{"compound": "KV2O4", "space_group": "C2/m", "method": "r²SCAN", "remark": "the magnetic order is undecided", "largest atomic moment [μB]": 1.15, "magnetisation [T]": 0.37, "size of the spin polarisation at Fermi level [%]": 100, "lead of parallel spins over the best other order [meV per magnetic atom]": 0.0}